DFT results

Compound & Space group & Functional & Eg (r2SCAN+SOC) [eV] \\
\hline
triclinic C30H32N2O2S2Si2 & P-1 & r²SCAN + SOC & 1.88 \\